We ran HSE06-D3(BJ)//r²SCAN+rVV10 on a neutral Ge atom on Si's site in Si(001)-(2×1):H at an in-plane strain of −3.0% (cell cross-section 2.22 nm² parallel to the surface) (remark: r2SCAN+rVV10 missed its lab check) and found that its segregation energy from layer 9 to layer 6, negative if favorable is 0.00 eV.

When a neutral Sn atom on Si's site in Cl-terminated Si(001)-(2×1) (cell cross-section 2.36 nm² parallel to the surface) is calculated with RPBE//r²SCAN+rVV10 (remark: r2SCAN+rVV10 missed its lab check), the segregation energy from layer 9 to layer 6, negative if favorable is -0.01 eV.